Calculated properties

When a surface Ti atom (bonded to 5 O, and to N of the adsorbate; 0.7 Å below the adsorbate-free surface's top heavy atom; one of 2 alike) beside intact adsorbed SiMe2(NMe2)2 on clean (101) face of TiO2 in the anatase structure (0.86 nm⁻² coverage) is calculated with PBEsol ΔSCF on r²SCAN+rVV10 geometries (remark: its lab check passed, but had no case like this; its calibration, in a metal, may not carry over; less sure, as electrons probably drifted into a level that the hole pulls down; less sure for a transition metal in a compound), the EB(Ti 2p3/2) (adsorbate-free surface E_vac = 0, calibrated to one experimental line) is 462.88 eV. We ran r²SCAN+rVV10//rev-vdW-DF2 on the CH3CH2CH2C* → CH3CH2CHC* + H* step on the (101) face of Al/Cu-terminated θ-CuAl2 (remark: the same calculation in rev-vdW-DF2 missed its lab check) and found that its Ea from the adsorbed reactant is 0.82 eV. When CH3OH on ruthenium(10-15) with a chd precoverage of 1.2 per nm² (1.69 nm² cell, chd: 1,3-cyclohexadiene) is calculated with RPBE//rev-vdW-DF2 (remark: the same calculation in rev-vdW-DF2 missed its lab check on clean surfaces; the clean surface's cell may differ in width), the ΔE_ads relative to the clean surface (positive = weaker adsorption) is 0.27 eV. When an In atom (with a share of the trapped electrons; neighbours O at 2.16, 2.17 and 2.22 Å; nearest metal In at 3.04 Å; 2.89 Å from the defect) at interstitial H (charge -1; as a hydroxyl; nearest metals Ga at 2.4 Å, Zn at 2.5 Å, In at 2.6 Å, In at 2.8 Å and In at 2.9 Å) in amorphous multicomponent oxide with In, Ga and Zn cations in a mole ratio of 3:1:1 is calculated with LAK on r²SCAN geometries (remark: such values missed their lab check, which had only other elements; a learned potential made the glass; it may ionize in a larger cell; metals trap two of the electrons, and in HSE06 such forms are almost never as stable as charge +1; includes a lasting rearrangement of the glass), the ¹¹⁵In C_Q is -172 MHz and the asymmetry parameter η of the electric field gradient tensor is 0.75. We ran ωB97M-V//ωB97X-D3(BJ) on the product complex of the gas-phase protolysis CrO2Cl2 + N2H4 → CrO2(NH2NH)Cl + HCl (singlet) (remark: not checked against measurements; spin-contaminated) and found that its H − H(separated reactants) at 298 K is -71.9 kJ mol⁻¹. We ran r²SCAN+rVV10 on a surface O atom (bonded to 3 Zr, and to Si of the adsorbate; 1.0 Å below the adsorbate-free surface's top heavy atom) beside intact adsorbed trisilylamine on hydroxylated (-111) surface of monoclinic ZrO2 with 4.5 bridging OH groups per nm² (0.75 nm⁻² coverage) and found that its smallest bond length d(O–Zr) is 2.19 angstrom, its d_max(O–Zr) is 2.33 angstrom and its length of the O-Si bond to the adsorbed species is 1.82 angstrom. We ran r²SCAN+rVV10 on the reaction As-As + H2 → As-H + H-As of one molecule with one As-As bond in amorphous As2Se3 network (at one 2.51 Å bond picked for a low transition state and as typical, with the attacked As bonded to 1 Se and 2 As, and the leaving As to 2 Se and 1 As at angles of 89° and 107° to the bond, with the molecule beside it, before it reacts) (remark: a learned potential made the glass) and found that its attacked-As Bader charge is 0.18 e, its atoms-in-molecules (AIM) net charge of the leaving arsenic is 0.40 e, its net Bader charge on the reacting molecule's attacking H is 0.00 e and its q_Bader(transferred H) is -0.02 e. When near-interface O interstitial in the o-Hf0.5Zr0.5O2(100)/a-SiO2 stack (1.6 Å into the orthorhombic Hf0.5Zr0.5O2 from interface 2, bonded to 2 Hf + 1 O + 1 Zr at charge +2, bonded to 1 Hf + 2 Zr at charge -2, Fermi level at the VBM of orthorhombic Hf0.5Zr0.5O2, against O2 molecules) is calculated with HSE06 (remark: one site in one model; not checked against measurements), the defect formation energy E_f for q = +1 is -0.08 eV and the defect formation energy E_f for q = 0 is 0.95 eV. We ran harmonic transition-state theory on optB88-vdW//rev-vdW-DF2 on the dissociation of adsorbed MoO2Br2 into adsorbed MoO2Br and Br on Cl-covered, Si-terminated tetragonal MoSi2(112) (8.1 Cl nm⁻²) (slab cell with a surface area of 1.24 nm²) (remark: the same calculation in rev-vdW-DF2 missed its lab check on clean surfaces' barriers; the layer has a lower arrangement that the search missed; the barrier may be far too high, as the path may not begin at the reactant's lowest pose; the saddle has no imaginary mode on a rigid slab; the surface itself rearranges; the layer rearranges into a higher form than its reference, and a lower one may exist; may include a further rebuilding of the surface; may be too fast, as any rise to the separated fragments isn't counted) and found that its common logarithm of the reaction probability per surface collision from the gas phase at 300 °C, layer blocking not included is -12.1. When a C atom (bonded to H and 2 C; C-C 1.37 to 1.43 Å) of intact adsorbed Ru(EtCp)2 on clean Si0.5Ge0.5(100)-p(2×2) with buckled dimers (0.82 nm⁻² coverage) is calculated with r²SCAN on r²SCAN+rVV10 geometries (remark: one random arrangement of the alloy; partly dissociated, with a bond stretched by over 18%), the ground-state QTAIM charge of C is -0.14 e. We ran HSE06 on an arsenic-for-silicon substitution in α-Si3N4 (6c Wyckoff site, 4 N neighbors, mean distance 1.74 Å) (remark: this charge state isn't settled) and found that its nearest-neighbour distance dNN of As (neighbour: N), charge -5 is 1.89 angstrom and its As displacement from the ideal lattice site, charge state -5 is 2.79 angstrom. We ran r²SCAN on vacancy-assisted rhodium migration in RuAl (space group No. 221) (Al-site species + V_Al pair, chemical-potential range cut off by elemental precipitation or spontaneous vacancies, stability against other compounds not imposed) (remark: this method missed its lab check; a lower, disordered structure isn't counted; an upper bound; the vacancy wasn't relaxed in its final electronic state; diffusion in real samples may be far faster) and found that its activation energy for diffusion including vacancy formation in the ruthenium-rich limit is 5.32 eV and its activation energy for diffusion including vacancy formation in the aluminum-rich limit is 6.74 eV. We ran r²SCAN-D4//ωB97X-D3(BJ) on the gas-phase silylation reaction Co(acac)2 + SiHCl3 ⟶ Co(SiCl3)(acac) + H(acac) (Hacac: acetylacetone (enol), acac: acetylacetonate) (remark: not checked against measurements) and found that its ΔHr(T = 298 K) is 144.1 kJ mol⁻¹. When B_{i} diffusion in Ti2AlN (space group No. 194) is calculated with r²SCAN+rVV10 on rescaled r²SCAN geometries (remark: not checked against measurements), the migration energy Em within the (001) plane excluding ZPE is 1.19 eV and the activation energy for migration in the (001) plane including r2SCAN zero-point energy is 1.18 eV. We ran RPBE//r²SCAN+rVV10 on the reaction Co(OH)* + Cl* + H2O(g) → Co(OH)2* + HCl(g) at a top Co atom (originally bonded to 5 Cl) on CoCl2(10-14) (1.49 nm² cell) (remark: not checked against measurements; a structure isn't fully relaxed) and found that its reaction energy of the ligand's uptake is 0.39 eV. We ran PBEsol on interstitial O at the 1/2⟨111⟩ screw dislocation in Nb (space group No. 229) (Burgers vector b = 1/2⟨111⟩, ξ = ⟨111⟩, linear defect density of 1 per 8.5 Å) (remark: the same calculation in r2SCAN missed its lab check in other metals) and found that its binding energy to the dislocation (positive = attractive) is 0.11 eV.